DFT results

Compound & Space group & System & Functional & Remark & Result \\
\hline
InAs & F-43m, No. 216 & γ-line for a rigid shift of 1/2[1-10] on the (111) plane, shuffle-type slip plane & LDA on r2SCAN geometries & not checked against measurements & unstable stacking fault energy (also relaxed sideways) 687 mJ/m² \\
ZnSe & F-43m, No. 216 & γ-line for a rigid shift of 1/6[11-2] on the (111) plane, glide set, 2% biaxial compressive strain in the slip plane & PBEsol on r2SCAN geometries & not checked against measurements & unstable stacking fault energy (relaxed only along the normal) 811 mJ/m²; fault energy after the whole slip (relaxed only along the normal) 13.2 mJ/m² \\
SiC & P6$_{3}$mc, No. 186 & γ-line for a rigid shift of 1/3[-1100] on the (0001) plane, 4H, glide set, p-type, free-hole concentration 10×10²⁰ cm⁻³ & HSE06 on r2SCAN geometries & not checked against measurements & unstable stacking fault energy (relaxed only along the normal) 2595 mJ/m²; fault energy after the whole slip (relaxed only along the normal) 12.4 mJ/m² \\